First-principles data

Formula	Symmetry	System	Functional	Remark	Surface energy [J/m²]	expt.
IrNi	I41/amd	(001) surface, 5.6 Å film	SevenNet-0 (machine-learned potential)	-	2.7	-
AgCu9 intermetallic	Cmmm, No. 65	(100)-oriented surface, 5.5 Å thick film	SevenNet-0 (machine-learned potential)	-	1.3	-
CdHgS2	R3m	(11-20) surface, 8.3 Å film	DFT (PBEsol)	-	0.3	-
ScPdCu intermetallic	Cmcm, No. 63	(100)-oriented surface, 6.4 Å thick film	r2SCAN+D3(BJ)-ATM	-	1.7	-
TiCo3	P63/mmc	(10-10) surface, 10.9 Å film	DFT (r2SCAN)	doubtful	2.5	-
gallium vanadium oxide GaVO4	C2/m, No. 12	(001)-oriented surface, 12.4 Å thick film	PET-MAD-S 1.6+D3(BJ) (machine-learned potential)	-	0.6	-
SrPtTeO6	P312, No. 149	(11-20)-oriented surface, 10.5 Å thick film	DFT (r2SCAN)	-	1.6	-
yttrium scandium arsenide YScAs	P4/nmm, No. 129	(101)-oriented surface, 10.8 Å thick film	r2SCAN+SOC	-	1.6	-
lithium ruthenium oxide LiRuO3	R-3c, No. 167	(11-20)-oriented surface, 10.1 Å thick film	DFT (r2SCAN)	-	1.1	-
zirconium rhodium germanide ZrRhGe	Pnma, No. 62	(010)-oriented surface, 8.0 Å thick film	DFT (r2SCAN)	-	2.2	-
Al2SiS	I-42d, No. 122	(110)-oriented surface, 3.9 Å thick film	hybrid DFT (HSE06)	-	0.6	-
TiTaW4 intermetallic	Cmmm, No. 65	(100)-oriented surface, 8.9 Å thick film	r2SCAN+SOC	doubtful: it includes the strain energy of another functional's geometry	3.1	-
CoPtCu intermetallic	I4mm, No. 107	(100)-oriented surface, 5.3 Å thick film	DFT (LDA)	doubtful: it includes the strain energy of another functional's geometry	2.4	-
Mg3S2Se	Immm, No. 71	(100)-oriented surface, 9.3 Å thick film	DFT (r2SCAN)	-	1.0	-
TaCo5Al4 intermetallic	P4/mmm, No. 123	(101)-oriented surface, 8.2 Å thick film	PBEsol+SOC	doubtful: it includes the strain energy of another functional's geometry	3.2	-
Ca6ZnAl intermetallic	I4/mmm, No. 139	(100)-oriented surface, 13.2 Å thick film	HSEsol	doubtful: it includes the strain energy of another functional's geometry	0.6	-
lithium calcium germanide Li2CaGe	Fm-3m, No. 225	(110)-oriented surface, 13.9 Å thick film	hybrid DFT (HSE06)	doubtful: it includes the strain energy of another functional's geometry	0.8	-
Co	Fm-3m	(110) surface, 6.1 Å film	DFT (PBEsol)	-	2.9	Co (Fm-3m): mean surface energy = 1.95 J/m² (solid-vapour, near melting point)
lanthanum cobalt carbide LaCoC2	Cc, No. 9	(010)-oriented surface, 10.8 Å thick film	MACE-MPA-0 (machine-learned potential)	-	1.3	-
Nb2CrRuN2	P4mm	(110) surface, 6.4 Å film	hybrid DFT (HSE06)	doubtful: it includes the strain energy of another functional's geometry	2.2	-
Ru3Ir intermetallic	Imm2, No. 44	(100)-oriented surface, 8.1 Å thick film	DFT (PBEsol)	-	3.9	-
WMo2Al8	C2/m	(100) surface, 13.5 Å film	r2SCAN+SOC	doubtful: it includes the strain energy of another functional's geometry	2.5	-
BaMgAsF	P4/nmm	(100) surface, 13.1 Å film	DFT (LDA)	doubtful: it includes the strain energy of another functional's geometry	0.8	-
Cd4HgSe2Te3	R3m, No. 160	(010)-oriented surface, 9.0 Å thick film	DFT (r2SCAN)	-	0.2	-
Y6PSe3S2	C2/m	(010) surface, 11.8 Å film	hybrid DFT (HSE06)	doubtful: it includes the strain energy of another functional's geometry	1.0	-
palladium gold tin antimonide PdAuSnSb	P3m1, No. 156	(11-20)-oriented surface, 4.2 Å thick film	SevenNet-l3i5 (machine-learned potential)	-	0.5	-
Co2Pt intermetallic	C2/m, No. 12	(100)-oriented surface, 3.9 Å thick film	EAM (force field)	-	2.9	-
cadmium mercury telluride Cd2HgTe3	Imm2, No. 44	(100)-oriented surface, 9.2 Å thick film	MACE-MPA-0 (machine-learned potential)	-	0.1	-
IrAsTe	P213, No. 198	(001)-oriented surface, 15.4 Å thick film	PET-OMAD-S (machine-learned potential)	-	1.2	-
LaZnPS	R-3m, No. 166	(11-20)-oriented surface, 6.5 Å thick film	r2SCAN+SOC	doubtful: it includes the strain energy of another functional's geometry	0.6	-
Fe2Ir3Zn intermetallic	P4/mmm, No. 123	(101)-oriented surface, 10.4 Å thick film	PET-OMat-S (machine-learned potential)	-	2.2	-
indium gallium aluminum nitride InGa2Al2N5	I4mm, No. 107	(110)-oriented surface, 8.6 Å thick film	HSE12	doubtful: it includes the strain energy of another functional's geometry	0.8	-